First-principles data

We ran r2SCAN with spin-orbit coupling on zinc-blende CdTe (space group F-43m) and found that its r2SCAN valence-band split-off energy is 0.834 eV, its VBM spin splitting (r2SCAN) is 0.000 meV, its conduction-band-edge spin splitting calculated with r²SCAN is 0.000 meV, its r²SCAN linear spin-splitting constant α_CBM is 0.00 eV Å and its r2SCAN Rashba fraction of the CBM spin texture is 0.00 %.

We ran r2SCAN with spin-orbit coupling on Al₂BiSb (space group I4̄2d) and found that its r2SCAN valence-band split-off energy is 1.405 eV, its VBM spin splitting (r2SCAN) is 0.000 meV, its linear spin-splitting coefficient at the valence band maximum (r2SCAN) is 0.03 eV Å, its Rashba contribution to the spin texture at the valence band edge (r2SCAN) is 0.00 % and its conduction-band-edge spin splitting calculated with r²SCAN is 0.000 meV.

We ran r2SCAN with spin-orbit coupling on Ga4Sb3As (space group I-42m) and found that its r2SCAN valence-band split-off energy is 0.613 eV, its VBM spin splitting (r2SCAN) is 0.000 meV, its linear spin-splitting coefficient at the valence band maximum (r2SCAN) is 0.01 eV Å, its Rashba contribution to the spin texture at the valence band edge (r2SCAN) is 0.00 % and its conduction-band-edge spin splitting calculated with r²SCAN is 0.000 meV.

When NaCl-type strontium telluride is calculated with r2SCAN with spin-orbit coupling, the r2SCAN valence-band split-off energy is 0.852 eV, the VBM spin splitting (r2SCAN) is 0.000 meV, the linear spin-splitting coefficient at the valence band maximum (r2SCAN) is 0.00 eV Å, the Rashba contribution to the spin texture at the valence band edge (r2SCAN) is 0.00 % and the conduction-band-edge spin splitting calculated with r²SCAN is 0.000 meV.